Simulation summary

Ga dangling bond (backed by three N) with added SH near the interface of Al2SiO5 on GaN(0001), Al2SiO5/GaN interface 1, gallium-polar (0001) orientation of the GaN, 0.8 Å into the GaN by r2SCAN (remark: one site in one model; the site was built around H, so may be tight; a lower structure may be missing; the passivant also bonds to other atoms; a nearby site is lower; a lower state of another sort isn't counted; its depth differs with its charge; not checked against measurements) → binding energy with respect to a gas-phase SH radical, positive when bound, with charge q = 0 before and after 1.10 eV, binding energy of SH (positive for bound) referenced to the free SH radical, E_F at the conduction-band minimum of GaN 1.10 eV
an As dangling bond (backed by one As, one Ga and one In) with added SH near the interface of Al2O3 on As-terminated In0.5Ga0.5As(001), 1.3 Å into the In0.5Ga0.5As from interface 2, the lower As-terminated (001) face of In0.5Ga0.5As against Al2O3 by r2SCAN (remark: one site in one model; the site was built around H, so may be tight; a lower structure may be missing; the passivant doesn't stay bonded at the defect; the defect moves or rebonds away from this site; its depth differs with its charge; not checked against measurements) → binding energy with respect to a gas-phase SH radical, positive when bound, with charge q = -1 before and after 1.39 eV